Calculated properties

1. InGaZnO₄ in the amorphous phase, O vacancy holding one H (charge 0; as H on metal; the missing O was bonded to 1 In, 1 Ga and 2 Zn; nearest metals Zn at 2.0 Å, Zn at 2.0 Å, Ga at 2.5 Å, In at 2.6 Å and Ga at 3.3 Å): LAK on r2SCAN geometries (remark: not checked against measurements; a learned potential made the glass; this form is never the stable one in HSE06) standard deviation of the whole ESR pattern from In, Ga and H hyperfine splittings 327.6 mT, standard deviation of the whole ESR pattern from In, Ga and H hyperfine splittings (without the nucleus that adds most) 17.8 mT, participation ratio of the spin (as a share of a cell of about 170 atoms) 0.046
2. amorphous oxide of Ga and Zn in the atomic ratio 1:1, O vacancy holding one H (charge 0; as H on metal; the missing O was bonded to 1 Ga and 3 Zn; nearest metals Zn at 1.8 Å, Ga at 1.9 Å, Zn at 1.9 Å, Zn at 2.0 Å and Zn at 3.7 Å): r2SCAN (remark: not checked against measurements; a learned potential made the glass; it may ionize in a larger cell; this form is never the stable one in HSE06) standard deviation of the whole ESR pattern from In, Ga and H hyperfine splittings 4.7 mT, standard deviation of the whole ESR pattern from In, Ga and H hyperfine splittings (without the nucleus that adds most) 3.2 mT, participation ratio of the spin (as a share of a cell of about 160 atoms) 0.046
3. amorphous In-Ga-Zn-O (In:Ga:Zn = 1:2:1), O vacancy holding one H (charge 0; as H on metal; the missing O was bonded to 1 In, 1 Ga and 1 Zn; nearest metals Zn at 1.7 Å, Ga at 2.0 Å, In at 2.6 Å, Ga at 3.1 Å and Ga at 3.3 Å): HSE06 on r2SCAN geometries (remark: not checked against measurements; a learned potential made the glass; it may ionize in a larger cell; this form is never the stable one in HSE06) standard deviation of the whole ESR pattern from In, Ga and H hyperfine splittings 174.8 mT, standard deviation of the whole ESR pattern from In, Ga and H hyperfine splittings (without the nucleus that adds most) 114.8 mT, participation ratio of the spin (as a share of a cell of about 170 atoms) 0.029
4. amorphous In-Ga-Zn-O (In:Ga:Zn = 1:3:6), O vacancy holding one H (charge 0; as H on metal; the missing O was bonded to 1 Ga and 3 Zn; nearest metals Zn at 1.5 Å, Ga at 2.0 Å, Zn at 2.5 Å, Ga at 3.1 Å and Zn at 3.1 Å): r2SCAN (remark: not checked against measurements; a learned potential made the glass; this form is never the stable one in HSE06) standard deviation of the whole ESR pattern from In, Ga and H hyperfine splittings 88.7 mT, standard deviation of the whole ESR pattern from In, Ga and H hyperfine splittings (without the nucleus that adds most) 13.5 mT, participation ratio of the spin (as a share of a cell of about 150 atoms) 0.044
5. amorphous oxide of Ga and Zn in the atomic ratio 1:5, O vacancy holding one H (charge 0; as H on metal; the missing O was bonded to 1 Ga and 2 Zn; nearest metals Zn at 1.8 Å, Zn at 2.1 Å, Zn at 2.7 Å, Ga at 2.7 Å and Zn at 2.8 Å): r2SCAN (remark: not checked against measurements; a learned potential made the glass; this form is never the stable one in HSE06) standard deviation of the whole ESR pattern from In, Ga and H hyperfine splittings 32.3 mT, standard deviation of the whole ESR pattern from In, Ga and H hyperfine splittings (without the nucleus that adds most) 1.0 mT, participation ratio of the spin (as a share of a cell of about 150 atoms) 0.055
6. amorphous In-Ga-Zn oxide (In:Ga:Zn = 1:3:2), O vacancy with one H 2.4 Å away (charge 0; as H on metal; the missing O was bonded to 2 In, 1 Ga and 1 Zn; the metals nearest to the vacant site are In at 2.0 Å, In at 2.1 Å, Ga at 2.2 Å, Zn at 2.5 Å and Zn at 3.6 Å): HSE06 on r2SCAN geometries (remark: not checked against measurements; a learned potential made the glass; this form is never the stable one in HSE06) standard deviation of the whole ESR pattern from In, Ga and H hyperfine splittings 485.0 mT, standard deviation of the whole ESR pattern from In, Ga and H hyperfine splittings (without the nucleus that adds most) 79.1 mT, participation ratio of the spin (as a share of a cell of about 170 atoms) 0.033
7. amorphous oxide of In and Ga in the atomic ratio 1:2, O vacancy holding one H (charge 0; as H on metal; the missing O was bonded to 2 In and 2 Ga; nearest metals Ga at 1.7 Å, Ga at 2.3 Å, In at 2.4 Å, In at 2.6 Å and Ga at 3.6 Å): HSE06 on r2SCAN geometries (remark: not checked against measurements; a learned potential made the glass; it may ionize in a larger cell; this form is never the stable one in HSE06) standard deviation of the whole ESR pattern from In, Ga and H hyperfine splittings 128.4 mT, standard deviation of the whole ESR pattern from In, Ga and H hyperfine splittings (without the nucleus that adds most) 26.1 mT, participation ratio of the spin (as a share of a cell of about 180 atoms) 0.026
8. amorphous In-Ga-Zn-O (In:Ga:Zn = 2:1:1), O vacancy with one H 3.4 Å away (charge 0; as H on metal; the missing O was bonded to 3 In and 1 Zn; the metals nearest to the vacant site are Ga at 1.7 Å, In at 1.8 Å, In at 2.3 Å, Zn at 2.9 Å and In at 3.6 Å): LAK on r2SCAN geometries (remark: not checked against measurements; a learned potential made the glass; this form is never the stable one in HSE06) standard deviation of the whole ESR pattern from In, Ga and H hyperfine splittings 111.4 mT, standard deviation of the whole ESR pattern from In, Ga and H hyperfine splittings (without the nucleus that adds most) 50.0 mT, participation ratio of the spin (as a share of a cell of about 170 atoms) 0.039